DFT results

Compound; Case; Theory; Remark; Areal density of contacts between aluminum in the film and zirconium in the electrode [per nm²]; min. contact length (film Al to electrode Zr) [angstrom]; Interatomic distance averaged over Al(film)···Zr(electrode) contacts [angstrom]; Areal density of contacts between scandium in the film and zirconium in the electrode [per nm²]; min. contact length (film Sc to electrode Zr) [angstrom]; Interatomic distance averaged over Sc(film)···Zr(electrode) contacts [angstrom]
short-circuited ZrN(111)/wz-Al0.67Sc0.33N(0001)/ZrN(111) heterostructure with each electrode terminated by its N plane; film thickness 8 cation layers, ordered zigzag chains of the minor cation, B1-ZrN constrained to the film's in-plane lattice, abrupt junctions, one domain, polarization towards the junction considered; r2SCAN+rVV10; "not checked against measurements; an electrode reconstructed"; 21.7; 3.40; 3.44; 10.9; 3.56; 3.59